Compound, Symmetry, Theory, Surface energy [J/m^2]
(011) orthorhombic KZnScTe3 surface, Cmcm, DFT-r2SCAN, 0.30